Computed values

1. Li7Nb9O18 (Cm): r2SCAN shear modulus 54 GPa, Young's modulus 141 GPa
2. ZnNiMn3O8 (R-3m): r2SCAN+U shear modulus 68 GPa, Young's modulus 172 GPa
3. KMg6AlGe3O13(OH)F (P1): r2SCAN shear modulus 33 GPa, Young's modulus 83 GPa
4. BeZn15 (P-6m2): r2SCAN+rVV10 shear modulus 52 GPa, Young's modulus 131 GPa
5. RbHf3NbN5 (R3m): r2SCAN shear modulus 107 GPa, Young's modulus 268 GPa
6. γ-Cu2V2O7: r2SCAN+U shear modulus 40 GPa, Young's modulus 103 GPa
7. Cr4AlB5 (Cmcm): r2SCAN shear modulus 197 GPa, Young's modulus 454 GPa
8. Mo6CdB6 (I-4m2): r2SCAN shear modulus 136 GPa, Young's modulus 339 GPa
9. NaTaN2 (Fd-3m): r2SCAN shear modulus 142 GPa, Young's modulus 338 GPa
10. BaPdCd (P4/nmm): PBEsol shear modulus 15 GPa, Young's modulus 39 GPa
11. Hf2TiO6 (P4_2/mnm): r2SCAN shear modulus 112 GPa, Young's modulus 289 GPa
12. Co2Pt3 (I4/mmm): r2SCAN shear modulus 99 GPa, Young's modulus 260 GPa
13. KCrO3F (P1): r2SCAN shear modulus 12 GPa, Young's modulus 30 GPa
14. Zr2MoAl3 (Cmcm): r2SCAN shear modulus 84 GPa, Young's modulus 209 GPa
15. Na3In2AlTe6 (I-42d): r2SCAN+rVV10 shear modulus 5 GPa, Young's modulus 15 GPa
16. Ru2Al2Ge (I4/mmm): r2SCAN shear modulus 72 GPa, Young's modulus 192 GPa
17. Sn5O6 (P2/c): r2SCAN+rVV10 shear modulus 30 GPa, Young's modulus 71 GPa
18. Heusler Co2ZrSn (Fm-3m): r2SCAN shear modulus 88 GPa, Young's modulus 222 GPa
19. Cu3Zn2TaO6 (C2/m): r2SCAN shear modulus 42 GPa, Young's modulus 114 GPa
20. La2Pt4In3 (Cmce): r2SCAN shear modulus 32 GPa, Young's modulus 88 GPa
21. MgO (P63/mmc): r2SCAN shear modulus 120 GPa, Young's modulus 290 GPa; vs experiment: MgO (periclase, Fm-3m): shear modulus 130 GPa (298 K); MgO (rock-salt, Fm-3m): Young's modulus 300 GPa
22. SrLaNiCuGe2N2 (Pmm2): PBEsol shear modulus 50 GPa, Young's modulus 131 GPa
23. ZrTiSi (I4/mmm): r2SCAN shear modulus 78.6 GPa, Young's modulus 197 GPa
24. Cs2KYH6 (P21): r2SCAN shear modulus 9 GPa, Young's modulus 23 GPa
25. Pd4ZnAs (Pnma): r2SCAN shear modulus 29 GPa, Young's modulus 83 GPa
26. Sr2MgMoO6 (Fm-3m): r2SCAN shear modulus 91.1 GPa, Young's modulus 226 GPa
27. PdGe2 (Pnnm): r2SCAN shear modulus 47 GPa, Young's modulus 125 GPa
28. Na2Li2Zn3S5 (R3m): r2SCAN shear modulus 29 GPa, Young's modulus 73 GPa
29. MoIr5Pt3 (R-3m): r2SCAN shear modulus 133 GPa, Young's modulus 353 GPa
30. Ir3Sb2Te6 (R-3): r2SCAN shear modulus 42 GPa, Young's modulus 106 GPa
31. MgSnAs2 (Pna2_1): r2SCAN+rVV10 shear modulus 24 GPa, Young's modulus 62 GPa
32. CrPt4Ga2 (P-1): r2SCAN shear modulus 40 GPa, Young's modulus 112 GPa